First-principles data

HSE06 predicts that W_Si in zinc-blende GeSi (ordered structure, charge state -1, 1 unpaired electron) (remark: from a small supercell, whose images affect the defect strongly; the force constants are rough) has a radial force constant kr between W and each of its 4 nearest Ge neighbours of 11.4 eV/Å².